[PBEsol] MoWNb (I4mm), (100) face, t_film = 11.1 Å: surface energy = 3.7 J/m2
[r²SCAN+D3(BJ)] ReMoS₃Se (Pmm2), gallium substituting for rhenium (Ga(Re)) (next to 4 S and 2 Se), sublattice concentration 1/4: substitution energy = 1.3 eV
[HSE06] scheelite-type MoBaO₄ (I4₁/a), gallium substituting for molybdenum (Ga(Mo)), 12.5% Ga-doped: lattice constant a = 5.632 Å, lattice constant c = 12.84 Å, mean distance from the doped site to its 4 nearest neighbours = 1.838 Å, change in volume per atom = 0.645 %
[r²SCAN] CuCoNiS4 (Imma), neutral Cu vacancy, 28-atom cell, from the pure elements: formation energy = 1.3 eV
[PBEsol] AlPd₂Ba (Pmmn), (100) face, t_film = 8.6 Å: surface energy = 1.0 J/m2
[PET-OMat-S (machine-learned potential)] CoMo₄Nb₅ (P4/mmm): volume = 16 Å³/atom
[PBEsol] NbFeSr₂O₆ (P2₁/c), (010) face, t_film = 8.3 Å (remark: not the ground state; doubtful): ionization potential = 4.1 eV
[r²SCAN] CoLaSr (Cmcm), (001) face, t_film = 9.8 Å: mean distance to the nearest neighbour = 2.778 Å, distance between the film's outermost nuclei = 8.646 Å, shortest distance between two atoms = 2.332 Å
[PBEsol] CrW₃B₄ (Imm2), (010) face, t_film = 7.7 Å: density of states within about 0.2 eV of the Fermi level = 0.639 states/eV per atom, spin polarisation near the Fermi level = 2.07 %, largest spin moment on one atom = 0.958 μB
[HSE06] Zn₂Ba₂PAsO (Cm), (010) face, t_film = 10.1 Å: electron affinity = 2.5 eV
[HSE06] SrPtZn (P-6m2), (11-20) surface, 10.8 Å film: work function = 3.0 eV
[PBEsol] Mo₃VNb (Cmcm): lowest optical phonon at the zone centre (negative if imaginary) = 111.7 cm⁻¹
[r²SCAN+rVV10] Mo2SnSe6 (Cm), neutral Mo interstitial, 27-atom cell (remark: doubtful: the average over energy may be far from the value at the Fermi level itself, and can even change the other way): density of states within about 0.4 eV of the Fermi level = 0.195 states/eV per atom
[DD-r²SCANH] thortveitite-type Sc₂Ge₂O₇, tin substituting for germanium (Sn(Ge)), sublattice concentration 1/6: calculated widest gap near the Fermi level = 7.302 eV, calculated gap between filled and empty levels = 7.302 eV
[r²SCAN] Al₄Ta₂Zr (I4/mmm), (101) face, t_film = 12.6 Å: work function = 4.6 eV
[PBEsol] Ga₃In₄Ba (P4/mmm), neutral gallium antisite on the indium site (Ga(In)), periodic cell with 32 atoms: density of states within about 0.4 eV of the Fermi level = 0.338 states/eV per atom
[HSE06] ZnSnMg₂O₄ (Pm), neutral oxygen vacancy (V(O)) (next to 1 Mg, 2 Sn and 1 Zn), 32-atom supercell, elemental reference states: formation energy = 4.0 eV
[r²SCAN+rVV10] W2Mo2STe7 (P1), neutral Mo interstitial, 24-atom cell, from the pure elements: formation energy = 3.1 eV
[HSE06] ordered Hg₀.₂Zn₀.₈Te (I-4m2), (100) face, t_film = 4.4 Å: surface energy = 0.2 J/m2
[v2-sregTM] La2Rh3Zn (P63/mmc), (10-10) surface, 4.8 Å film: work function = 2.8 eV
[r²SCAN] GaZnSc₂ (P4/mmm), lead substituting for gallium (Pb(Ga)), sublattice concentration 1/8: lattice constant a = 4.730 Å, lattice constant c = 3.367 Å, mean distance from the doped site to its 8 nearest neighbours = 2.997 Å, change in volume per atom = 1.886 %
[r²SCAN] Al₆CuNiPt₂ (P3m1), neutral interstitial platinum (Ptᵢ), periodic cell with 30 atoms: largest shift of a host atom = 2.842 Å
[HSE06] NiScMg (P4/mmm), (110) face, t_film = 6.7 Å: calculated band gap = 0.0 eV
[r²SCAN] MnZnTi2O6 (R3): lattice constant a = 5.099 Å, lattice constant c = 14.03 Å